DFT results

| compound | space group | functional | remark | result |
|---|---|---|---|---|
| Zn<sub>2</sub>NiTi<sub>3</sub> | No. 99 | DFT (r2SCAN) | the magnetic order is undecided | maximum on-site magnetic moment 0.32 Bohr magnetons; saturation magnetization 0.00 T; absolute DOS spin polarization at E<sub>F</sub> 0.00 %; energetic preference for ferromagnetism over the lowest-lying alternative ordering -1 meV per magnetic atom |
| Ag2HgSiTe3Se | Cm | HSE06 with spin-orbit coupling where it matters, at 300 K | - | HSE06 hole DOS mass 0.35 m0 |